According to r²SCAN + spin-orbit coupling, Ag1 O6 Sb1 Sr2 (P21/c) (remark: The undoped crystal's own electrons and holes change the coefficient by 10 μV/K or more up to 10¹⁸ per cm³ at 900 K, and the second set's often at heavier doping and lower temperature too. Those values hang on the gap, and on giving electrons and holes the same relaxation time. r2SCAN usually makes a gap too narrow. HSE06 gives these bands a gap of 2.50 eV) has an electrical conductivity per relaxation time σ/τ of the undoped material in its most conductive direction at 900 K of 0.0047 ×10¹⁸ per Ω m s, a relaxation-time-normalized conductivity at 900 K (undoped, second-highest principal value) of 0.0011 ×10¹⁸ per Ω m s and an undoped conductivity-to-relaxation-time ratio in the third most conductive principal direction at 900 K of 0.00038 ×10¹⁸ per Ω m s.
At the r²SCAN + spin-orbit coupling level, selenium monosulfide (P1) shows an electrical conductivity per relaxation time σ/τ of the undoped material in its most conductive direction at 900 K of 0.0013 ×10¹⁸ per Ω m s, a relaxation-time-normalized conductivity at 900 K (undoped, second-highest principal value) of 0.00074 ×10¹⁸ per Ω m s and an undoped conductivity-to-relaxation-time ratio in the third most conductive principal direction at 900 K of 0.00047 ×10¹⁸ per Ω m s.
According to HSE06 + spin-orbit coupling, Au4SnP10 (R3m) has an a-axis electrical conductivity per relaxation time σ/τ of the undoped material at room temperature of 7.6 ×10¹⁸ per Ω m s, an a-axis electrical conductivity per relaxation time σ/τ of the undoped material at 600 K of 8.4 ×10¹⁸ per Ω m s, an a-axis electrical conductivity per relaxation time σ/τ of the undoped material at 900 K of 9.7 ×10¹⁸ per Ω m s, an intrinsic c-axis conductivity normalised by the relaxation time τ at room temperature of 6.6 ×10¹⁸ per Ω m s, an intrinsic c-axis conductivity normalised by the relaxation time τ at 600 K of 7.4 ×10¹⁸ per Ω m s and an intrinsic c-axis conductivity normalised by the relaxation time τ at 900 K of 8.7 ×10¹⁸ per Ω m s.
According to r²SCAN + spin-orbit coupling, Ag1 Bi1 Sr1 (P63/mmc) (remark: The undoped crystal's own electrons and holes change the coefficient by 10 μV/K or more up to 10¹⁹ per cm³ at 300 K, up to 10²⁰ at 600 K and up to 10²⁰ at 900 K, and the second set's often at heavier doping and lower temperature too. Those values, of which some even have their sign reversed, hang on the overlap, and on giving electrons and holes the same relaxation time. r2SCAN can close a real gap) has an a-axis electrical conductivity per relaxation time σ/τ of the undoped material at room temperature of 7.6 ×10¹⁸ per Ω m s, an a-axis electrical conductivity per relaxation time σ/τ of the undoped material at 600 K of 14 ×10¹⁸ per Ω m s, an a-axis electrical conductivity per relaxation time σ/τ of the undoped material at 900 K of 20 ×10¹⁸ per Ω m s, an intrinsic c-axis conductivity normalised by the relaxation time τ at room temperature of 1.5 ×10¹⁸ per Ω m s, an intrinsic c-axis conductivity normalised by the relaxation time τ at 600 K of 2.7 ×10¹⁸ per Ω m s and an intrinsic c-axis conductivity normalised by the relaxation time τ at 900 K of 4.0 ×10¹⁸ per Ω m s.